Calculations on an In atom (bonded to 6 O; 3.53 Å from the defect) at an O vacancy (charge 0; the missing O was bonded to 2 In and 1 Ga; nearest metals Ga at 1.6 Å, In at 1.8 Å, In at 2.5 Å, In at 3.3 Å and In at 3.5 Å) in amorphous phase of In-Ga-Zn-O with 4:1:1 cation stoichiometry with HSE06 on r2SCAN geometries (remark: such values missed their lab check, which had only other elements; a learned potential made the glass) yield a quadrupole coupling C_Q of ¹¹⁵In of 66 MHz.